r2SCAN meta-GGA gives LiPdH3 (Pm-3m, #221) a volume per atom of 8.4 Å³/atom.

r2SCAN+U predicts that CaVO2 (R-3m, #166) has a volume per atom of 11.6 Å³/atom.